Computed values

bare Ge(100) p(2×2) surface with tilted dimers, surface Ge atom (bonded to 3 Ge, and to Si of the adsorbate; 0.4 Å below the adsorbate-free surface's top heavy atom; one of 2 alike) beside reacted Si2H6 (split into 2 × SiH3 (on Ge)), adsorbate coverage of 0.78 per nm² by PBEsol ΔSCF on r2SCAN+rVV10 geometries (remark: its lab check passed, but had no case like this; a 3p hole stands in for the 3d one; other products may be lower) => Ge 3d5/2 BE (vs. E_vac of the adsorbate-free surface, one-point calibration to experiment) 33.71 eV, Ge 3d5/2 core-level shift with respect to the substrate line -0.11 eV
Si0.5Ge0.5(100)-(2×1) slab whose dimer atoms each carry one H, surface Ge atom (bonded to H, Si and Ge, and to Al of the adsorbate; 0.2 Å above the adsorbate-free surface's top heavy atom) beside reacted AlMe3 (split into C2H6Al (on Ge) and CH3 (on Si)), adsorbate coverage of 0.82 per nm² by HSE06 ΔSCF on r2SCAN+rVV10 geometries (remark: its lab check passed, but had no case like this; one random arrangement of the alloy; a 3p hole stands in for the 3d one; other products may be lower) => Ge 3d5/2 BE (vs. E_vac of the adsorbate-free surface, one-point calibration to experiment) 33.52 eV, Ge 3d5/2 core-level shift with respect to the substrate line -0.17 eV